DFT results

Formula & Theory & Interatomic distance from molybdenum to the iodine atom of the leaving ligand in the reactant [Å] & Total Wiberg-Mayer bond order to the leaving ligand & Relaxed bond stiffness (inverse compliance) of the bond being cleaved [N/m] & Bader charge of the leaving ligand in the reactant [e] & ΔE$_{elec}$ for dissociation into unrelaxed fragments [kJ/mol] \\
\hline
gas-phase reaction Mo(NtBu)2I2 → Mo(NtBu)2I + I & PBE0-D3(BJ) & 2.642 & 0.81 & 165 & -0.45 & 339 \\